Crystal	Theory	Work of separation W_sep [J/m²]	Closest atomic contact across the interface [Å]	Contact potential difference [eV]
orthorhombic PtSi(101) covered by tetragonal TiH2(101)	r2SCAN+rVV10	2.24	1.84	-0.860